First-principles data

RPBE on r2SCAN geometries gives Ni migration by the interstitial mechanism in TiB2 (P6/mmm) (remark: not checked against measurements; may not be converged with the cell's size) a solution energy at the highest saddle (against bulk Ni) of 7.27 eV.